First-principles data

bare Ru(0001) vs. methylated a-SiO2 as a SiOCH model (2.8 nm⁻² Si-CH3, 1.4 nm⁻² OH), initial uptake of (ethylcyclopentadienyl)(pyrrolyl)ruthenium after the inhibitor acetylacetone (enol) (100 Pa; a layer with a one-molecule gap in each cell wherever it stays), precursor pressure at the surface 10 Pa by transition-state theory on rev-vdW-DF2//r2SCAN+rVV10 (no better than guessing on published processes) (remark: this method missed its lab check on sticking probabilities; first steps on ideal surfaces, not a film's selectivity; one patch of a glass that a learned potential made; the limits are for a further step that takes 1 s or no time; the slab may have a lower form; this approach missed its lab check on selectivity; uptake on Ru(0001) is rough) => lower limit of log10 of the uptake rate on Ru(0001) over that on SiOCH (150 °C) 10.2, lower limit of log10 of the uptake rate on Ru(0001) over that on SiOCH (250 °C) 5.0, lower limit of log10 of the uptake rate on Ru(0001) over that on SiOCH (350 °C) 1.7, upper limit of log10 of the uptake rate on Ru(0001) over that on SiOCH (150 °C) 12.8, upper limit of log10 of the uptake rate on Ru(0001) over that on SiOCH (250 °C) 10.5, upper limit of log10 of the uptake rate on Ru(0001) over that on SiOCH (350 °C) 8.9